Computed values

HSE06+D3(BJ) gives a P-on-Te substitution (site 1 of 2) in Hf5S2Se6Te2 (space group P3m1) (1 in 6) a density of states within about 0.4 eV of the Fermi level of 0.077 states/eV per atom. HSE06 gives a Mo-on-Si substitution in C54-titanium disilicide (1 in 24) a substitution energy of 1.85 eV. PET-OMat-S (machine-learned potential) predicts that CrV2Ti (space group P4/mmm) (remark: doubtful: the cell is unstable against strain in DFT) has a bulk modulus of 156 GPa. HSE06 gives the (11-20) surface of CdSnS2 (space group P63mc) (9.9 Å film) an ionization potential of 5.69 eV. r²SCAN predicts that Cu substituting for V (site 1 of 3) in V5S8 (space group C2/m) (1 in 10) has a density of states within about 0.4 eV of the Fermi level of 0.397 states/eV per atom, a spin polarisation near the Fermi level of 84.11 %, a net spin moment of the cell of 14 μB and a largest spin moment on one atom of 1.905 μB. vdW-DF-C09 gives a neutral Mo vacancy (site 2 of 2) in Mo2IrRh (space group Pmm2) (32-atom cell, from the pure elements) (remark: doubtful: it includes the strain energy of another functional's geometry) a defect formation energy of 3.54 eV. r²SCAN predicts that a (11-20)-oriented film of AlZn4Pt2Si (about 10 Å thick (on the ordered crystal's own axes), with Pd for the outermost Pt) has a calculated band gap of 0.00 eV. optPBE-vdW predicts that a neutral vacancy on the Ge sublattice in PdTiGe (space group P-6m2) (36-atom cell, from the pure elements) (remark: doubtful: it includes the strain energy of another functional's geometry) has a defect formation energy of 2.27 eV. r²SCAN+rVV10 predicts that Ga substituting for B in Ca3IrNi6B2 (space group C2/m) (1 in 6) has a density of states within about 0.4 eV of the Fermi level of 0.548 states/eV per atom. SevenNet-0 (machine-learned potential) gives Ga2GeS (space group I-42d) a volume of 22.9 Å³ per atom. vdW-DF2 predicts that Ti3Ta2Al2C3 (space group R3m) has a density of states within about 0.4 eV of the Fermi level of 0.358 states/eV per atom. r²SCAN+rVV10 gives Pt substituting for Pd in Sr2Pd2Ag (space group P4/mbm) (1 in 12) a density of states within about 0.4 eV of the Fermi level of 0.421 states/eV per atom.